Computed values

compound; case; method; remark; result
bare Ag(111); ordered monolayer of the carboxylic acid C12H24O3 (R-COOH → RCOO* + ½ H2, R = 11-hydroxyundecyl), 5.56 molecules per nm², 2 per cell; rev-vdW-DF2; -; "number of gauche defects in the chains 0 per cell; average number of bonds anchoring the adsorbate to the surface 2.5 per molecule; average length of the bonds between the molecule's oxygen and surface silver 2.33 angstrom"
clean rutile TiO₂(110); ordered monolayer of the thiol C10H5F17S (R-SH → RS* + H*, R = 1H,1H,2H,2H-perfluorodecyl, H* on a surface anion), molecular coverage 3.49 nm⁻², 2 per periodic cell; rev-vdW-DF2; "sensitive to the slab's thickness; protons moved, so the layer isn't quite the equation's product"; "number of gauche defects in the chains 0 per cell; average number of bonds anchoring the adsorbate to the surface 1 per molecule; average length of the bonds between the molecule's sulfur and surface titanium 2.60 angstrom"
clean MgO(100) surface; ordered monolayer of the phosphonic acid C8H19O3P (R-PO(OH)2 → RPO3H* + H*, R = octyl, H* on a surface anion), molecular coverage 4.55 nm⁻², 2 per periodic cell; rev-vdW-DF2; "protons moved, so the layer isn't quite the equation's product; the molecules pull a cation off the surface, and may etch it"; "number of gauche defects in the chains 0 per cell; average number of bonds anchoring the adsorbate to the surface 3.5 per molecule; average length of the bonds between the molecule's oxygen and surface magnesium 2.11 angstrom"
Au(111) (clean surface); ordered monolayer of the amine C18H39N (R-NH2 → RNH2*, R = octadecyl), molecular coverage 3.92 nm⁻², 2 per periodic cell; rev-vdW-DF2; "without the herringbone reconstruction; not every molecule is bonded to the surface"; "number of gauche defects in the chains 0 per cell; average number of bonds anchoring the adsorbate to the surface 0.5 per molecule; adsorbate–surface N–Au bond length 2.30 angstrom"
Ta(110) (clean surface); ordered monolayer of the phosphonic acid C11H25O3P (R-PO(OH)2 → RPO3H* + ½ H2, R = undecyl), molecular coverage 5.21 nm⁻², 2 per periodic cell; rev-vdW-DF2; -; "number of gauche defects in the chains 0 per cell; average number of bonds anchoring the adsorbate to the surface 3 per molecule; average length of the bonds between the molecule's oxygen and surface tantalum 2.27 angstrom"
bare rutile GeO2(110); ordered monolayer of the alcohol C12H26O (R-OH → RO* + H*, R = dodecyl, H* on a surface anion), 3.74 molecules per nm², 2 per cell; rev-vdW-DF2; "sensitive to the slab's thickness; protons moved, so the layer isn't quite the equation's product"; "number of gauche defects in the chains 0 per cell; average number of bonds anchoring the adsorbate to the surface 1 per molecule; average length of the bonds between the molecule's oxygen and surface germanium 1.98 angstrom"
Ir(111) (clean surface); ordered monolayer of the thiol C11H24S (R-SH → RS* + ½ H2, R = undecyl), molecular coverage 5.24 nm⁻², 1 per periodic cell; rev-vdW-DF2; -; "number of gauche defects in the chains 0 per cell; average number of bonds anchoring the adsorbate to the surface 3 per molecule; average length of the bonds between the molecule's sulfur and surface iridium 2.54 angstrom"
bare Rh(111); ordered monolayer of the amine C18H39N (R-NH2 → RNH2*, R = octadecyl), 4.02 molecules per nm², 1 per cell; rev-vdW-DF2; -; "number of gauche defects in the chains 0 per cell; average number of bonds anchoring the adsorbate to the surface 1 per molecule; adsorbate–surface N–Rh bond length 2.15 angstrom"
bare Nb(110); ordered monolayer of the carboxylic acid C9H18O2 (R-COOH → RCOO* + ½ H2, R = octyl), 3.72 molecules per nm², 2 per cell; rev-vdW-DF2; a carboxylate has bent over, and binds through its carbon too; "number of gauche defects in the chains 0 per cell; average number of bonds anchoring the adsorbate to the surface 8 per molecule; average length of the bonds between the molecule's oxygen and surface niobium 2.22 angstrom; average length of the bonds between the molecule's carbon and surface niobium 2.50 angstrom"
clean NiAl(110) surface; ordered monolayer of the sulfonic acid C4H10O3S (R-SO3H → RSO3* + ½ H2, R = butyl), molecular coverage 3.46 nm⁻², 2 per periodic cell; rev-vdW-DF2; -; "number of gauche defects in the chains 0 per cell; average number of bonds anchoring the adsorbate to the surface 2 per molecule; average length of the bonds between the molecule's oxygen and surface aluminum 1.92 angstrom"
H-terminated diamond(111), with one H on each top C atom; ordered monolayer of the alkene C10H20 (C-H* + R-CH=CH2 → C-CH2CH2R*, R = octyl), molecular coverage 5.21 nm⁻², 2 per periodic cell; rev-vdW-DF2; -; "number of gauche defects in the chains 0 per cell; average number of bonds anchoring the adsorbate to the surface 1 per molecule; mean bond length from the molecule's C to the surface's C 1.59 Å"
bare WC(0001), ending in W; ordered monolayer of the phosphonic acid C10H6F17O3P (R-PO(OH)2 → RPO3H* + ½ H2, R = 1H,1H,2H,2H-perfluorodecyl), molecular coverage 3.42 nm⁻², 1 per periodic cell; rev-vdW-DF2; -; "number of gauche defects in the chains 0 per cell; average number of bonds anchoring the adsorbate to the surface 3 per molecule; average length of the bonds between the molecule's oxygen and surface tungsten 2.26 angstrom"
bare Al(111); ordered monolayer of the carboxylic acid C5H10O2 (R-COOH → RCOO* + ½ H2, R = butyl), 4.84 molecules per nm², 1 per cell; rev-vdW-DF2; -; "number of gauche defects in the chains 0 per cell; average number of bonds anchoring the adsorbate to the surface 2 per molecule; average length of the bonds between the molecule's oxygen and surface aluminum 1.92 angstrom"
Ru(101̄0) (clean surface); ordered monolayer of the thiol C12H26S (R-SH → RS* + ½ H2, R = dodecyl), molecular coverage 3.49 nm⁻², 2 per periodic cell; rev-vdW-DF2; -; "number of gauche defects in the chains 0 per cell; average number of bonds anchoring the adsorbate to the surface 2.5 per molecule; average length of the bonds between the molecule's sulfur and surface ruthenium 2.33 angstrom"
clean GaN(101̄0) surface; ordered monolayer of the amine C8H19N (R-NH2 → RNH2*, R = octyl), molecular coverage 3.04 nm⁻², 1 per periodic cell; rev-vdW-DF2; protons moved, so the layer isn't quite the equation's product; "number of gauche defects in the chains 0 per cell; average number of bonds anchoring the adsorbate to the surface 1 per molecule; adsorbate–surface N–Ga bond length 1.90 angstrom"
Ti(0001) (clean surface); ordered monolayer of the phosphonic acid C4H11O3P (R-PO(OH)2 → RPO3H* + ½ H2, R = butyl), molecular coverage 3.37 nm⁻², 1 per periodic cell; rev-vdW-DF2; "r2SCAN+rVV10's magnetism here may be an artefact; a packing that reacted further is lower, so the layer may not last; without spin, though the layer may be magnetic"; "number of gauche defects in the chains 0 per cell; average number of bonds anchoring the adsorbate to the surface 4 per molecule; average length of the bonds between the molecule's oxygen and surface titanium 2.20 angstrom"